TiTaRh [C2/m]; r2SCAN meta-GGA; color coordinate L*: 79; a*: -1; yellowness (b*): 0.00; colour coordinate C* (CIELAB): 1
Sc3CS2 [Immm]; r2SCAN meta-GGA; worst-axis ρ_0λ: 21.3 ×10⁻¹⁶ Ω m²
BaNi2Cu3 [Cmcm]; r2SCAN meta-GGA; computed E_gap: 0.00 eV
Ba2Ni5Sn4 [C2/m]; r2SCAN meta-GGA; orbital-resolved DOS at E_F for Ba 5d (eV⁻¹ per Ba atom): 0.46; orbital-resolved DOS at E_F for Ni 3d (eV⁻¹ per Ni atom): 0.66; orbital-resolved DOS at E_F for Sn 5s (eV⁻¹ per Sn atom): 0.046; orbital-resolved DOS at E_F for Sn 5p (eV⁻¹ per Sn atom): 0.45